DFT results

formula, space group, case, functional, result
Zn2AlBiO6, "R3, No. 146", -3% biaxial strain in the (11-20) plane, r²SCAN, strain energy 17.96 meV per atom; mean in-plane normal stress in the tension-positive convention -9.268 GPa
La4Ni3PtZn2, "Cm, No. 8", -, AM05, "near-Fermi-level density of states (DOS, window half-width ≈ 0.4 eV) 0.774 states/eV per atom"
LiAgAl2Te4, "I-4, No. 82", -, LDA, lowest ω_opt(Γ) (< 0 if imaginary) 36.45 cm-1
AgIn2PS2, "I-4m2, No. 119", -, r²SCAN, average volume per atom 25.0 Å^3/atom